{"compound": "a-SiO₂ surface at a coverage of 4.1 OH/nm²", "system": "band of the skeletal bend at CH bonded to two C and Hf (mixed with the skeletal bend at Hf bonded to five C and three O; bend of CH bonded to two C and Hf; 2 modes per cell) at the reacting site after the step O-H* + (O)2Hf(C5H5)(NMe2)* → (O)3Hf(C5H5)* + HNMe2 (earlier: HfCp(NMe2)3 binds at O-H and loses NMe2 as HNMe2, then the grafted group loses NMe2 as HNMe2 to another O-H), 1.5 nm² surface cell", "method": "rev-vdW-DF2", "remark": "such values missed their lab check in r2SCAN+rVV10; one small patch, and a learned potential made the glass; the product may have lower forms", "harmonic band position averaged over modes with intensities as weights [cm⁻¹]": 835}